First-principles data

Q: What does optB88-vdW//rev-vdW-DF2 give for the reaction HCOOH* → CHOH* + O* on Ir(211) precovered with 1.6 acac per nm² (1.82 nm² cell, acac: acetylacetonate) (remark: not checked against measurements; the layer rearranges into a lower form than its reference; the layer has a lower arrangement that the search missed; the search may have missed a lower arrangement of the layer)?
A: The ΔE_rxn (species adsorbed separately) is -0.61 eV.

Task: estimate the optB88-vdW on rev-vdW-DF2 geometries result for an ordered monolayer of the carboxylic acid C12H24O3 (R-COOH → RCOO* + ½ H2, R = 11-hydroxyundecyl) on adsorbate-free Ta(110) surface (4.35 molecules per nm², 1 per cell) (remark: not checked against measurements; a carboxylate has bent over, and binds through its carbon too).
Answer: per-molecule reaction energy ΔEr (from the uncoated surface and gaseous reactant, ΔEr < 0 favorable) -4.63 eV

Task: estimate the optB88-vdW on rev-vdW-DF2 geometries result for an ordered monolayer of the thiol C6H6S (R-SH → RS* + ½ H2, R = phenyl) on adsorbate-free Rh(111) surface (4.02 molecules per nm², 2 per cell) (remark: not checked against measurements; a ring has leant over, and binds through its carbons).
Answer: per-molecule reaction energy ΔEr (from the uncoated surface and gaseous reactant, ΔEr < 0 favorable) -2.12 eV

Q: What does r2SCAN+rVV10 give for a gain peak (mostly the O-H stretch of OH bonded to Si) in the infrared difference spectrum (after less before, reacting groups only, field normal to the surface, 20 cm-1 line width) of the step O-Hf(C5H5)2Cl* + H2O → O-Hf(C5H5)2(OH)* + HCl (earlier: HfCp2Cl2 binds at O-H and loses Cl as HCl) on α-cristobalite SiO2(101) surface with 4.9 single silanol groups per nm² (1.6 nm² cell) (remark: not checked against measurements; the product may have lower forms)?
A: The infrared intensity per cell of a single line as high as the gain peak is 38 km/mol.